Computed values

* α-quartz SiO2 (P3221), Be on Si's site, net spin 1 μB at charge -1 and 0 μB at charge -2: DD-r²SCAN (remark: the carrier changes its orbital on the way; such barriers missed their lab check, and real ones can be far lower) classical electron-capture energy barrier from the crossing of the configuration-coordinate curves, initial charge -1 1.81 eV, non-radiative electron-capture barrier by Marcus theory, starting from charge state -1 1.92 eV, activation barrier for capture of a hole at charge -2, Marcus model 1.80 eV
* m-HfO<sub>2</sub>, interstitial Li, total magnetic moment 1 μB for q = 0 and 0 μB for q = -1: r²SCAN (remark: one charge is never the lowest (negative U); one charge would lose its carrier to a band; such barriers missed their lab check, and real ones can be far lower) classical electron-capture energy barrier from the crossing of the configuration-coordinate curves, initial charge 0 0.16 eV
* GaN, substitutional K impurity at the Ga site, total magnetic moment 1 μB for q = -1 and 0 μB for q = -2: HSE06 (remark: such barriers missed their lab check, and real ones can be far lower) classical electron-capture energy barrier from the crossing of the configuration-coordinate curves, initial charge -1 0.28 eV, non-radiative electron-capture barrier by Marcus theory, starting from charge state -1 0.36 eV, activation barrier for capture of a hole at charge -2, Marcus model 0.32 eV
* beta-Si<sub>3</sub>N<sub>4</sub>, substitutional Rh impurity at the Si site, spin state with total moment 1 μB for defect charge -2 and 0 μB for defect charge -3, metastable form of the defect at charge -2: HISS (remark: one charge is never the lowest (negative U); the spin is unsure; a lower electronic state was found; the carrier changes its orbital on the way; one vibration describes it poorly; such barriers missed their lab check, and real ones can be far lower) classical electron-capture energy barrier from the crossing of the configuration-coordinate curves, initial charge -2 0.04 eV, non-radiative electron-capture barrier by Marcus theory, starting from charge state -2 0.01 eV, activation barrier for capture of a hole at charge -3, Marcus model 2.14 eV
* 4H-SiC, substitutional Hg impurity at the Si site, h configuration on the Si sublattice, M(q = +1) = 3 μ_B, M(q = 0) = 2 μ_B: r²SCAN (remark: such barriers missed their lab check, and real ones can be far lower) classical h⁺ capture barrier (CCD curve crossing, q<sub>initial</sub> = 0) 0.00 eV, activation barrier for capture of a hole at charge 0, Marcus model 0.00 eV
* Si, interstitial Y, total magnetic moment 1 μB for q = +2 and 2 μB for q = +1: DD-r²SCAN (remark: the spin is unsure; from an extrapolated curve; such barriers missed their lab check, and real ones can be far lower) classical electron-capture energy barrier from the crossing of the configuration-coordinate curves, initial charge +2 1.33 eV, classical h⁺ capture barrier (CCD curve crossing, q<sub>initial</sub> = +1) 1.02 eV
* β-Ga<sub>2</sub>O<sub>3</sub> (C2/m), vacancy–vacancy complex (V<sub>O</sub>–V<sub>O</sub>), 3-fold Ga-coordinated O site (mean distance 1.87 Å) and 3-fold Ga-coordinated O site (mean distance 1.87 Å), total magnetic moment 1 μB for q = +1 and 0 μB for q = 0, metastable configuration for q = +1: DD-r²SCAN (remark: one charge is never the lowest (negative U); such barriers missed their lab check, and real ones can be far lower) classical electron-capture energy barrier from the crossing of the configuration-coordinate curves, initial charge +1 0.32 eV, non-radiative electron-capture barrier by Marcus theory, starting from charge state +1 0.34 eV